We ran HSE06 (relaxed in HSE06) on N on O's site in amorphous In-Ga oxide (In:Ga = 1:1) (at an O site originally bonded to Ga at 1.84 Å, Ga at 1.84 Å, In at 2.18 Å, Fermi level at the conduction band minimum, against ½N2 and ½O2) (remark: a learned potential made the glass; not checked against measurements, and a related check on crystals missed; one site in one model; includes a lasting rearrangement of the glass) and found that its formation energy (charge +1) is 4.93 eV.
We ran r2SCAN+rVV10//rev-vdW-DF2 on atomic O adsorbed on Ru(0001) precovered with 5.9 I per nm² (1.02 nm² cell) (remark: the same calculation in rev-vdW-DF2 missed its lab check on clean surfaces) and found that its formation energy (against H2O(g) and H2(g)) is -0.05 eV and its change in adsorption energy from the clean surface (positive if weaker) is 0.67 eV.